First-principles data

With rigid-ion Morse (force field), we obtain for rhombohedral Ti2MgCaO6 (No. 146) a shear modulus (Hill average) of 70.93 GPa, a Young's modulus (Hill average) of 183.7 GPa, a highest zone-centre vibration of the computed cell of 791.9 cm⁻¹, an energy of mixing from MgTiO3 and CaTiO3 in the R-3 structure of 18.16 meV/atom, a Poisson's ratio (Hill average) of 0.295 and a longitudinal speed of sound in a polycrystal of 8.110 km/s.
With PBEsol, we obtain for Sn5SSe4 (I4/mmm) a shear modulus (Hill average) of 30.32 GPa, a Young's modulus (Hill average) of 77.29 GPa, an elastic constant C11 of 95.93 GPa, an elastic constant C12 of 63.50 GPa, an elastic constant C13 of 12.22 GPa and an elastic constant C33 of 146.7 GPa.
Calculations on rhombohedral ZnNiIrBa (No. 160) with MACE-MPA-0 (machine-learned potential) yield a shear modulus (Hill average) of 22.97 GPa, a Young's modulus (Hill average) of 62.12 GPa, an elastic constant C11 of 169.2 GPa, an elastic constant C12 of 77.72 GPa, an elastic constant C13 of 23.36 GPa and an elastic constant C33 of 93.21 GPa.
Calculations on trigonal ZnCoSr2O2Se2 (No. 156) with PBEsol (remark: not the ground state) yield a shear modulus (Hill average) of 29.37 GPa, a Young's modulus (Hill average) of 76.00 GPa, an elastic constant C11 of 104.8 GPa, an elastic constant C12 of 47.68 GPa, an elastic constant C13 of 41.19 GPa and an elastic constant C33 of 86.44 GPa.
With PET-MAD-S 1.6 (machine-learned potential), we obtain for cubic CuRuHfMg (No. 216) a shear modulus (Hill average) of 44.46 GPa, a Young's modulus (Hill average) of 119.7 GPa, an elastic constant C11 of 165.1 GPa, an elastic constant C12 of 112.5 GPa, an elastic constant C44 of 63.20 GPa and a Poisson's ratio (Hill average) of 0.347.
With SevenNet-l3i5 (machine-learned potential), we obtain for rhombohedral Cs2H6GeO6 (No. 148) (remark: doubtful: it relaxed to a cell whose proportions differ from the given one's by over 8%) a shear modulus (Hill average) of 5.27 GPa, a Young's modulus (Hill average) of 14.14 GPa, an elastic constant C11 of 34.58 GPa, an elastic constant C12 of 16.60 GPa, an elastic constant C13 of 12.08 GPa and an elastic constant C33 of 11.57 GPa.
Calculations on MgZnSe2 (R-3m) with LDA yield a shear modulus (Hill average) of 46.98 GPa, a Young's modulus (Hill average) of 117.4 GPa, an elastic constant C11 of 139.2 GPa, an elastic constant C12 of 49.17 GPa and an elastic constant C13 of 46.69 GPa.
Calculations on orthorhombic AlMo3 (No. 63) with EAM (force field) yield a shear modulus (Hill average) of 77.57 GPa, a Young's modulus (Hill average) of 202.4 GPa, a Poisson's ratio (Hill average) of 0.304, a longitudinal speed of sound in a polycrystal of 5.841 km/s, a transverse speed of sound in a polycrystal of 3.097 km/s and an elastic Debye temperature of 407.6 K.
Calculations on YLa (P-3m1) with PBEsol yield a shear modulus (Hill average) of 16.61 GPa, a Young's modulus (Hill average) of 42.77 GPa, an elastic constant C11 of 57.29 GPa, an elastic constant C12 of 19.85 GPa, an elastic constant C13 of 20.56 GPa and an elastic constant C33 of 65.86 GPa.
Calculations on RbZn2AlS4 (I-42m) with PBEsol yield a shear modulus (Hill average) of 14.15 GPa, a Young's modulus (Hill average) of 38.74 GPa, an elastic constant C11 of 88.92 GPa, an elastic constant C12 of 64.95 GPa and an elastic constant C13 of 44.95 GPa.
Calculations on orthorhombic AlGaNP (No. 31) with MACE-MPA-0 (machine-learned potential) yield a shear modulus (Hill average) of 43.09 GPa, a Young's modulus (Hill average) of 110.9 GPa, a Poisson's ratio (Hill average) of 0.287, a Vickers hardness (empirical estimate) of 6.507 GPa, a longitudinal speed of sound in a polycrystal of 6.184 km/s and a transverse speed of sound in a polycrystal of 3.379 km/s.
Calculations on rocksalt InTe with PET-OMAD-S (machine-learned potential) yield a shear modulus (Hill average) of 17.02 GPa, a Young's modulus (Hill average) of 45.37 GPa, an elastic constant C11 of 77.61 GPa, an elastic constant C12 of 29.16 GPa, an elastic constant C44 of 13.39 GPa and a Poisson's ratio (Hill average) of 0.333.
Calculations on trigonal In5AlAs3Bi3 (No. 156) with PET-MAD-S 1.6 (machine-learned potential) yield a shear modulus (Hill average) of 21.37 GPa, a Young's modulus (Hill average) of 55.36 GPa, an elastic constant C11 of 76.44 GPa, an elastic constant C12 of 30.76 GPa, an elastic constant C13 of 26.76 GPa and an elastic constant C33 of 83.93 GPa.
Calculations on tetragonal MoTi2Cd (No. 123) with PET-OMat-S (machine-learned potential) yield a shear modulus (Hill average) of 39.81 GPa, a Young's modulus (Hill average) of 106.5 GPa, an elastic constant C11 of 199.4 GPa, an elastic constant C12 of 87.34 GPa, an elastic constant C13 of 77.87 GPa and an elastic constant C33 of 125.0 GPa.
With PET-OMat-S (machine-learned potential), we obtain for tetragonal Ni2Pt2GeSi (No. 99) a shear modulus (Hill average) of 49.79 GPa, a Young's modulus (Hill average) of 137.5 GPa, an elastic constant C11 of 237.4 GPa, an elastic constant C12 of 174.8 GPa, an elastic constant C13 of 148.6 GPa and an elastic constant C33 of 323.5 GPa.
Calculations on Cd3As2O8 (P-1) with MACE-MPA-0 (machine-learned potential) yield a shear modulus (Hill average) of 18.97 GPa, a Young's modulus (Hill average) of 50.84 GPa, a Poisson's ratio (Hill average) of 0.340, a longitudinal speed of sound in a polycrystal of 3.911 km/s, a transverse speed of sound in a polycrystal of 1.926 km/s and an elastic Debye temperature of 259.0 K.